{"compound": "AgCuZnGeTe4", "space_group": "I-4", "method": "HSE06", "calculated energy band gap [eV]": 0.35}